crystal  space group  theory  mean atomic volume [Å³/atom]
Hf2Zr2CN2  R3m  DFT-PBE  13.9